Computed values

transition-state theory on optB88-vdW//r²SCAN+rVV10 run on amorphous SiO2 with 4.1 OH per nm², reaction O-H* + HfCp(NMe2)3 → O-Hf(C5H5)(NMe2)2* + HNMe2 (HfCp(NMe2)3 = (cyclopentadienyl)tris(dimethylamido)hafnium) at a full inhibitor layer of acetic acid (bound by AcOH + OH* → C2H3O2* + H2O; 3.4 per nm²), less one molecule per cell,, 1.45 nm² cell, gas at 10 Pa (remark: not checked against measurements; from a constrained structure, not a true saddle; one patch of a glass that a learned potential made; the slab has a lower form; with estimated vibrations) finished: log10(r_net / s⁻¹) per site at 150 °C, competing reactions neglected = 1.7, log10(r_net / s⁻¹) per site at 250 °C, competing reactions neglected = 0.4, log10(r_net / s⁻¹) per site at 350 °C, competing reactions neglected = -0.5